* Ca₁₁Si₄O₁₈S [I4/mmm]: r²SCAN maximum Pockels coefficient r_max 0.00 pm/V, maximum n³r 0.00 pm/V, largest n³r divided by the dielectric constant along the field 0.00 pm/V